Calculated properties

Calculations on La_Si at the SiO₂/Si(001) interface, interface model with a dimer (1.69×10¹⁴ atoms/cm²) with DFT-HSE06 (remark: energies inside the insulator are largely the cost of charging the slab; a lone dopant may differ; an idealized interface; this method failed its lab check) yield an energy on the substitutional site in the interior of Si relative to the main interface site of 2.38 eV and an energy difference ΔE for Si-site substitution in the first Si atomic layer, measured from the main interface site of 0.00 eV.
Calculations on amorphous SiO₂/largely crystalline HfO₂ with an oxide layer whose cations are 75% La and 25% Sm with r2SCAN with HSE06's opening (remark: a learned potential made the glass; 4f levels left out) yield a calculated band gap Eg of the slab of 5.026 eV.
With r2SCAN with HSE06 band edges, we obtain for a PtSi/Ge (111) Schottky junction a Schottky barrier Φn of 0.42 eV and a Schottky barrier Φp of 0.23 eV.
With r2SCAN+rVV10, we obtain for a CuPd (110) coating on Ga₂O₃ (011̄2) (corundum structure) an equilibrium interface separation deq of 1.96 angstrom.
With r2SCAN+rVV10, we obtain for hexagonal Cr₂AlC (0001) on sillenite-type Bi₁₂SiO₂₀ (100) a shortest film–substrate distance of 1.91 angstrom and an interface dipole potential of 0.49 eV.
With r2SCAN+rVV10, we obtain for rhombohedral Bi₂GeTe₄ (0001) on cubic BaS (100) an ideal work of separation (W_sep) of 0.31 J/m², a shortest film–substrate distance of 3.57 angstrom and an interface dipole potential of 0.55 eV.
With r2SCAN+rVV10, we obtain for tetragonal Pt₃Ge (112) on cubic CoSi (110) an ideal work of separation (W_sep) of 3.59 J/m², a shortest film–substrate distance of 2.30 angstrom and a CPD of 0.08 eV.
Calculations on an a-Hf₀.₆Ta₀.₄O₂.₂/GaN gate stack with DFT-r2SCAN (remark: a learned potential made the glass) yield an insulator mass density ρ of 7.970 g/cm3 and a high-frequency dielectric constant of the insulator of 3.970.
Calculations on an a-Hf₀.₈Sn₀.₂O₂/4H-SiC gate stack with dielectric-dependent PBE0 (remark: a learned potential made the glass) yield a calculated insulator band gap of 5.253 eV.
With r2SCAN with HSE06 band edges, we obtain for Ga₃Ni on a-SiO₂ (remark: a learned potential made the glass; doubtful) a Schottky barrier Φp of 4.996 eV.
Calculations on In0.25Al0.75As/AlAs0.9375Sb0.0625 on InP(001) with HSE06+SOC yield a conduction band offset ΔEc (positive if lower in In₀.₂₅Al₀.₇₅As) of -0.170 eV, a valence band offset ΔEv (positive if lower in AlAs₀.₉₃₇₅Sb₀.₀₆₂₅) of -0.024 eV, a calculated band gap of In₀.₂₅Al₀.₇₅As of 1.753 eV and a calculated band gap of AlAs₀.₉₃₇₅Sb₀.₀₆₂₅ of 1.559 eV.
With r2SCAN+rVV10, we obtain for TiO₂ (100) (P4₂/mnm) on cubic FeSi (100) an ideal work of separation (W_sep) of 1.38 J/m², a shortest film–substrate distance of 1.74 angstrom and an interface dipole potential of 0.66 eV.